With r²SCAN, we obtain for the (1 -1 1) InGeTaS5 surface (P-1, no. 2) (outermost layer S, subsurface 2 S, from the bulk band edges) an ionization energy of 5.82 eV. Calculations on the (1 0 -1) BiCuMgS3 surface (P2_1/m, no. 11) (outermost layer Bi, subsurface S, from the bulk band edges) with r²SCAN yield an ionization energy of 3.68 eV. Calculations on the (1 1 0) Be4TeO7 surface (F-43m, no. 216) (outermost layer half a layer of Be2O4, subsurface Be2TeO3, from the bulk band edges) with HSE06 yield an ionization energy of 9.48 eV. With HSE06, we obtain for the (0001) PtSe2 surface (R-3m, no. 166) (outermost layer Se, subsurface Pt, Se and Se, from the bulk band edges) an ionization energy of 5.08 eV. Calculations on the (01-12) K4CdCl6 surface (R-3c, no. 167) (outermost layer half a layer of K, subsurface Cl, from the bulk band edges) with r2SCAN+rVV10 yield an ionization energy of 5.38 eV. With HSE06, we obtain for the (10-11) surface of rhombohedral Al4C3 (R-3m) (ending in Al over C, Al and C, from the bulk band edges) an ionization energy of 4.69 eV. Calculations on the (110) surface of Sm2SCl4 (C2/c) (ending in Cl over SmCl2, from the bulk band edges) with HSE06 (remark: 4f levels left out) yield an ionization energy of 7.09 eV. Calculations on the (0 1 0) Co2(TeO3)F2 surface (Pnma, no. 62) (outermost layer F, subsurface Co, from the bulk band edges) with r2SCAN+U yield an ionization energy of 6.65 eV.